formula, case, method, remark, result
"hydroxyl-covered m-HfO2(-111) with terminal OH at 2.3/nm², bridging OH at 2.3/nm² and H2O at 2.3/nm²", "Cl atom (bonded to Hf; accepting 2 H bonds from O) of intact adsorbed HfCl4, adsorbed at a surface density of 0.76 × 10¹⁴ per cm²", PBEsol ΔSCF on r2SCAN+rVV10 geometries, not checked against measurements; a bond of the surface opens, Cl 2p3/2 binding energy shift relative to Cl bonded to Hf in gas-phase HfCl4 -2.52 eV
pristine (101) facet of anatase TiO2, "Cl atom (bonded to 3 F, and to O of the surface) of intact adsorbed ClF3, adsorbed at a surface density of 0.86 × 10¹⁴ per cm²", r2SCAN ΔSCF on r2SCAN+rVV10 geometries, "not checked against measurements; at best metastable, as a reacted form is lower; less sure, as electrons probably drifted into a level that the hole pulls down", XPS chemical shift of Cl 2p3/2 vs. Cl bonded to 3 F in ClF3(g) -3.31 eV; final-state effect on the Cl 2p3/2 core-electron binding energy shift from Cl bonded to 3 F in gaseous ClF3 -2.90 eV
"Si(100)-(2×1), with one OH and one H on each dimer, and every OH on the same side of the row", "Cl atom (bonded to Si of the surface) of reacted PCl3 (split into Cl2P (on Si) and Cl (on Si)), coverage 0.85 per nm²", r2SCAN ΔSCF on r2SCAN+rVV10 geometries, "not checked against measurements; the surface is metastable, as it has a lower form; other products may be lower", Cl 2p3/2 binding energy shift relative to Cl bonded to P in gas-phase PCl3 -2.50 eV; ΔBE_initial(Cl 2p3/2) vs. Cl bonded to P in PCl3(g) -0.71 eV; final-state relaxation contribution to the Cl 2p3/2 chemical shift from chlorine bonded to phosphorus in the free PCl3 molecule -1.79 eV
"TiN(111), with a full layer of O in the places of the next N, and H on one O in three", "Cl atom (bonded to Ta, and to Ti of the surface) of intact adsorbed TaCl5, coverage 1.08 per nm²", r2SCAN ΔSCF on r2SCAN+rVV10 geometries, not checked against measurements; an idealized termination; a bond of the surface opens, "ΔE_B(Cl 2p3/2) + Φ(adsorbate-free surface), relative to the average over 5 Cl bonded to Ta in gaseous TaCl5 -2.90 eV; initial-state part of the Cl 2p3/2 shift (relative to Cl bonded to Ta in gaseous TaCl5, a mean over 5 such atoms, after adding the adsorbate-free surface's work function) -0.90 eV; final-state (screening) part of the Cl 2p3/2 shift (relative to Cl bonded to Ta in gaseous TaCl5, a mean over 5 such atoms, after adding the adsorbate-free surface's work function) -2.00 eV"